Computed values

compound & symmetry & system & functional & volume [Å³/atom] \\
\hline
La1 Pt1 Te1 & P-6m2 & - & r2SCAN+rVV10 & 25 \\
Ge1 Si5 & I-4m2 & -1% [110] uniaxial strain & PET-OMat-S (machine-learned potential) & 21 \\
Cu2 Hg1 S2 Se2 Sn1 & Fmm2 & - & PET-OMAD-S (machine-learned potential) & 22 \\
Ba1 La2 Ru1 & R3m & - & DFT (r2SCAN) & 39 \\